formula & symmetry & case & functional & result \\
\hline
alpha-ZrNI & Pmmn & (001) surface & HSE06, with the vacuum from r2SCAN+rVV10 & ionization energy (HSE06) 6.39 eV; electron affinity χ of the lowest-energy surface calculated with HSE06 4.23 eV \\
monoclinic Zn2P2SeS5 & C2/m, #12 & (001) facet, against: water & HSE06, with the vacuum from r2SCAN+rVV10 & ionization energy (HSE06) 6.52 eV; depth of the HSE06 conduction band minimum below the vacuum level 3.45 eV \\
trigonal SnGeO3 & P-31c, #163 & (0001) facet & HSE06, with the vacuum from r2SCAN+rVV10 & ionization energy (HSE06) 4.96 eV; electron affinity χ of the lowest-energy surface calculated with HSE06 2.46 eV \\
trigonal PbCu2GeS4 & P3121, #152 & (0001) facet, against: CdTe & HSE06, with the vacuum from r2SCAN+rVV10 & ionization energy (HSE06) 5.12 eV; depth of the HSE06 conduction band minimum below the vacuum level 3.09 eV \\